Calculated properties

According to SOGGA, ErSF (space group P4/nmm) (remark: not the ground state; doubtful: it includes the strain energy of another functional's geometry) has a formation energy of -2.84 eV per atom.

According to optB88-vdW, La2Ti4Pd3Rh (space group Amm2) (remark: doubtful: it includes the strain energy of another functional's geometry) has a formation energy of -0.55 eV per atom.

At the LDA level, InBNP (space group Pmc21) shows a formation energy of -0.24 eV per atom.

According to GGA-PBEsol, Y<sub>3</sub>MgC (space group Pm-3m) has a formation energy of -0.23 eV per atom.